When BiAl5Ba5 (P-6m2, No. 187) is calculated with DFT (r2SCAN), the plasma frequency ωp is 0.87 eV, the √⟨v_F²⟩ is 2.37 ×10⁵ m/s, the λ × ρ0 is 161 ×10⁻¹⁶ Ω m², the smallest principal plasma frequency is 0.78 eV, the ωp,max is 0.92 eV and the electrical resistivity times electron mean free path (ρ·λ) for transport along the best axis is 153 ×10⁻¹⁶ Ω m².